Calculated properties

Compound  Symmetry  Case  Functional  Result
trigonal CoFe7Ta3Zr  P3m1  double counting: fixed, bands: pbesol, kelvin: 600  PBEsol+DMFT at 600 K with a fixed double counting, paramagnetic  PM-state E_gap (DMFT) 0.0 eV; ratio of the DMFT effective mass to the band mass 1.85; Sommerfeld coefficient γ per formula unit from DMFT 76.2 mJ/(mol K²); largest long-lived local moment along one axis in paramagnetic DMFT 0.82 μ_B; maximum root-mean-square z component of the instantaneous local moment in DMFT 2.00 μ_B
tetragonal ZnFeBaP2  P4/nmm  double counting: fixed, kelvin: 600  PBEsol+DMFT at 600 K with a fixed double counting, paramagnetic  PM-state E_gap (DMFT) 0.0 eV; ratio of the DMFT effective mass to the band mass 1.70; Sommerfeld coefficient γ per formula unit from DMFT 8.6 mJ/(mol K²); largest long-lived local moment along one axis in paramagnetic DMFT 0.60 μ_B; maximum root-mean-square z component of the instantaneous local moment in DMFT 1.92 μ_B
trigonal Al6CuPd3Fe2  P-3m1  double counting: fixed, bands: pbesol, kelvin: 600  PBEsol+DMFT at 600 K with a fixed double counting, paramagnetic  PM-state E_gap (DMFT) 0.0 eV; ratio of the DMFT effective mass to the band mass 2.42; Sommerfeld coefficient γ per formula unit from DMFT 34.5 mJ/(mol K²); largest long-lived local moment along one axis in paramagnetic DMFT 0.89 μ_B; maximum root-mean-square z component of the instantaneous local moment in DMFT 1.84 μ_B
tetragonal NbMgCs2Te4  I-42m  double counting: fixed, bands: pbesol, kelvin: 600  PBEsol+DMFT at 600 K with a fixed double counting, paramagnetic  PM-state E_gap (DMFT) 0.0 eV; ratio of the DMFT effective mass to the band mass 1.69; Sommerfeld coefficient γ per formula unit from DMFT 23.4 mJ/(mol K²); largest long-lived local moment along one axis in paramagnetic DMFT 0.90 μ_B; maximum root-mean-square z component of the instantaneous local moment in DMFT 1.87 μ_B
orthorhombic MoTi3  Immm  double counting: fixed, bands: r2scan, kelvin: 600  r2SCAN+DMFT at 600 K with a fixed double counting, paramagnetic  PM-state E_gap (DMFT) 0.0 eV; ratio of the DMFT effective mass to the band mass 1.14; largest long-lived local moment along one axis in paramagnetic DMFT 0.13 μ_B; maximum root-mean-square z component of the instantaneous local moment in DMFT 1.69 μ_B
rhombohedral Rh4FeY5H30  R-3m  double counting: fixed, bands: pbesol, kelvin: 600  PBEsol+DMFT at 600 K with a fixed double counting, paramagnetic  PM-state E_gap (DMFT) 0.0 eV; ratio of the DMFT effective mass to the band mass 3.20; Sommerfeld coefficient γ per formula unit from DMFT 76.2 mJ/(mol K²); largest long-lived local moment along one axis in paramagnetic DMFT 1.10 μ_B; maximum root-mean-square z component of the instantaneous local moment in DMFT 1.66 μ_B
tetragonal FeV2B2  P4/mbm  double counting: fixed, bands: r2scan, kelvin: 600  r2SCAN+DMFT at 600 K with a fixed double counting, paramagnetic  PM-state E_gap (DMFT) 0.0 eV; largest long-lived local moment along one axis in paramagnetic DMFT 1.05 μ_B; maximum root-mean-square z component of the instantaneous local moment in DMFT 1.92 μ_B
K2MnO4  Pnma  double counting: following, bands: pbesol, kelvin: 600  PBEsol+DMFT at 600 K, paramagnetic  PM-state E_gap (DMFT) 0.0 eV; largest long-lived local moment along one axis in paramagnetic DMFT 0.97 μ_B; maximum root-mean-square z component of the instantaneous local moment in DMFT 1.91 μ_B